| compound | symmetry | functional | remark | result |
|---|---|---|---|---|
| C$_{16}$H$_{12}$N$_{2}$O$_{8}$PtS$_{4}$ | P-1, No. 2 | r2SCAN+D3(BJ) | without LO-TO splitting | highest-frequency Γ mode without LO–TO splitting 3245 cm⁻¹ |
| Hg$_{2}$Pb$_{3}$Se$_{5}$ | R-3m, No. 166 | mBEEF | - | density of electronic states g(E) within roughly 0.2 eV on either side of the Fermi level 0.062 states/eV per atom |